Simulation summary

We ran r2SCAN+U on Li5Cu3Co2O10 [C2/m] (species: O2, start: crystal) and found that its first-step weight loss due to O₂ release is 3.2 %.